1. LiNiRuSi(110) surface in No. 216: DFT-r2SCAN (remark: on (110), with the saddle 0.38 eV below the gas) barrier to splitting gaseous H2O in r2SCAN 0.00 eV